Calculated properties

CHGNet 0.3.0 (machine-learned potential) gives cubic AlO4V in F-43m, cubic (under biaxial strain of -1% in the (001) plane) a mean atomic volume of 21.6 A^3/atom.